crystal, space group, system, experiment, method, remark, result
S₄Se₆Sn₄Ti, P3m1, -, -, r2SCAN+D3(BJ), -, lowest zone-centre optic mode frequency (negative when imaginary) 13.02 cm-1
AgAlCdMnO₄, I4̄, -, -, r2SCAN meta-GGA, -, mean density of states in a window of roughly ±0.4 eV centred on E_F 0.293 states/eV per atom; spin polarisation of the electronic states near the Fermi level 98.26 %; maximum zone-centre vibrational frequency of the computational cell 707.8 cm-1; largest atomic spin magnetic moment 4.184 Bohr magnetons; formation energy referenced to the I4̄2m phases of AgCd₂AlO₄ and AgMn₂AlO₄ -9.132 meV/atom
β-platinum dioxide, Pnnm, -4.5% uniaxial deformation along [001], -, WC, -, strain energy 23.76 meV/atom; axial stress under uniaxial loading (tensile positive) -15.32 GPa
vanadium disulfide, P6₃mc, -, -, rVV10, not the ground state; doubtful, mean density of states in a window of roughly ±0.2 eV centred on E_F 0.799 states/eV per atom
NbS₃SeTa, P3m1, -, -, DFT-LDA, -, mean density of states in a window of roughly ±0.2 eV centred on E_F 0.506 states/eV per atom
MgCdSn2P2As2, P1, -, -, r2SCAN meta-GGA, -, formation energy -0.30 eV/atom
AlGa₂P₂Sb, I4̄m2, -, -, SCAN, -, cell volume per atom 22.8 Å^3/atom
CdTa₈, I4/mmm, -, -, PET-OMat-S (machine-learned potential), -, formation energy 0.10 eV/atom
Si₂TiW, Pmn2₁, -, -, r2SCAN meta-GGA, -, cell volume per atom 14.4 Å^3/atom
germanium disulfide, I4̄2d, -, GeS2 (phase not stated): band gap 3.4 eV, mTASK, -, theoretical electronic band gap 3.94 eV
AlMnOs, P4/nmm, +1% uniaxial deformation along [100], -, r2SCAN meta-GGA, -, cell volume per atom 12.6 Å^3/atom
Mn₂SiSn, Cmmm, -, -, DFT (PBEsol), -, net magnetic moment μ 0.53 μB/atom
Al₂Na₂SSe₃, C2, -, -, r2SCAN meta-GGA, -, m_e* 0.26 mₑ
KScSeTe, R3m, -, -, TM, -, cell volume per atom 28.5 Å^3/atom
LiHg2GaTe4, I-42m, -, -, r2SCAN meta-GGA, -, hole conductivity effective mass (directional harmonic mean) 0.193 mₑ
strontium orthogermanate, Ama2, -2% isotropic strain within the (010) plane, -, rigid-ion Morse (force field), -, strain energy 2.767 meV/atom; mean biaxial stress (tension positive) -1.303 GPa
AlCu₂Se₄Tl, I4̄2m, -, -, HSE06 hybrid DFT, -, formation energy -0.56 eV/atom
Li3PSSe3, Cm, -, -, DFT (PBEsol), without LO-TO splitting, ω_max(Γ) 508 cm-1
CoCu₂I₄, I4̄2m, -, -, PBEsol+DMFT, -, largest long-lived d-shell local moment in the paramagnetic state 2.879 Bohr magnetons; largest instantaneous d-electron local moment 2.906 Bohr magnetons
Ba3Sr3P3I2Cl, Cm, -, -, r2SCAN meta-GGA, -, total (electronic + ionic) dielectric constant 14.1
Ga2In2N3As, Cm, -, -, r2SCAN meta-GGA, -, mean density of states in a window of roughly ±0.2 eV centred on E_F 0.108 states/eV per atom
CuInTiZn, F4̄3m, -, -, r2SCAN meta-GGA, -, lowest zone-centre optic mode frequency (negative when imaginary) 129.5 cm-1
ScPtCd, I4mm, -, -, DFT (PBEsol), -, cell volume per atom 18.0 Å^3/atom
Ta₂TiW₅, I4/mmm, -, -, PET-OMat-S (machine-learned potential), -, isotropic shear modulus μ (Hill approximation) 66.69 GPa; Young's modulus E in the Hill approximation 182.9 GPa; stiffness matrix element C11 340.8 GPa; stiffness matrix element C12 185.8 GPa; stiffness matrix element C13 184.9 GPa; stiffness matrix element C33 339.0 GPa
C₅N₄, R3c, P = 1 GPa, -, r2SCAN+D3(BJ), -, cell volume per atom 13.0 Å^3/atom
Ba8SiGe3O16, Pm, -, -, DFT (PBEsol), -, m_e* 0.42 mₑ
Al₂CF₂, P3̄m1, -, -, DFT (PBEsol), without LO-TO splitting, ω_max(Γ) 791 cm-1
AlHf₂N, R3̄m, -, -, r2SCAN meta-GGA, -, "mean density of states in a window of roughly ±0.2 eV centred on E_F 0.327 states/eV per atom; ⟨v_F⟩ 5.494 10⁵ m/s; Drude plasma energy ħω_p averaged over directions 4.447 eV; bare in-plane plasma frequency ω_p,ab 4.469 eV; unscreened plasma frequency along c 4.402 eV; directionally averaged resistivity–mean free path product 16.11 10⁻¹⁶ Ω m²"
BiLiO₈W₂, I4̄, -, -, DD-r2SCANH+SOC, -, theoretical electronic band gap 4.37 eV
GeSi, Iba2, -, -, PET-OMat-S (machine-learned potential), -, formation energy 0.17 eV/atom
Y2Au2Te, Amm2, -, -, r2SCAN-L, -, theoretical electronic band gap 0.00 eV
BaMg₂O₃, Immm, -0.8% isotropic strain within the (100) plane, -, DFT (PBEsol), -, theoretical electronic band gap 3.14 eV